LiLaNp2O8 [Cmmm] was studied in r²SCAN+U, where its average QTAIM atomic volume of Li equals 3.7 Å^3, its average QTAIM atomic volume of La equals 18.6 Å^3, its average QTAIM atomic volume of Np equals 14.8 Å^3 and its average QTAIM atomic volume of O equals 15.6 Å^3.
Within r²SCAN+rVV10, Bi$_{2}$Sn$_{3}$AuCa$_{3}$ [#189] is found to have an average QTAIM atomic volume of Ca of 15.6 Å^3, an average QTAIM atomic volume of Au of 27.1 Å^3, an average QTAIM atomic volume of Sn of 31.3 Å^3 and an average QTAIM atomic volume of Bi of 42.9 Å^3.